Simulation summary

| Formula | System | Functional | Remark | 0 K dissociation energy [eV] |
|---|---|---|---|---|
| gas-phase dissociation Pd(OH)(dmap)⁺ → Pd(OH) + dmap⁺ (rearranged) | dmap: 1-dimethylamino-2-propoxo | ωB97M-V//ωB97X-D3(BJ) | not checked against measurements; the ion is at best metastable | -0.37 |